DFT results

DFT-r2SCAN run on CaReN3 [C2/c] finished: density = 5.76 g/cm^3, energy relative to competing phases = -49 meV/atom, cohesive energy (E_coh) = 5.50 eV/atom
DFT-r2SCAN run on tetragonal LiAlO2 [I4_1/amd, No. 141] finished: density = 3.53 g/cm^3, energy relative to competing phases = 31 meV/atom, cohesive energy (E_coh) = 5.65 eV/atom [experiment: density = 3.51 g/cm³ (δ)]
r²SCAN+rVV10 run on monoclinic SrAc2Te4 [C2/m, No. 12] finished: ΔE_f = -1.87 eV/atom
DFT-r2SCAN run on trigonal NaCo2O4H [P-3m1, No. 164] finished: density = 5.08 g/cm^3, energy relative to competing phases = 2 meV/atom, cohesive energy (E_coh) = 4.44 eV/atom
DFT-PBE run on ScPtAuIn [F-43m] finished: compression modulus = 122 GPa
DFT-r2SCAN run on La3MnN3 [Cmcm] finished: ΔE_f = -1.21 eV/atom
r²SCAN+rVV10 run on tetragonal Ba2OSe [P4/nmm, No. 129] finished: O p-orbital contribution to the top of the valence band = 31 %
G0W0 from r²SCAN run on monoclinic Rb2TeSe4 [C2/m, No. 12], start: r²SCAN finished: lowest direct QP gap from one-shot GW starting from r2SCAN = 2.09 eV, G₀W₀/r²SCAN gap difference E_g(direct) − E_g(fundamental) = 0.12 eV
DFT-r2SCAN run on rhombohedral KOsO3 [R-3m, No. 166] finished: largest local moment = 1.01 μB
DFT-HSE06 run on rhombohedral KAu(CN)2 [R-3, No. 148] finished: theoretical minimum direct band gap = 3.57 eV
DD-r²SCANH with spin-orbit coupling run on orthorhombic KAuSe [Cmcm, No. 63] finished: theoretical band gap = 3.29 eV
DFT-PBE run on LuNi3Si2 [P6/mmm] finished: cell volume per atom = 13.7 A^3/atom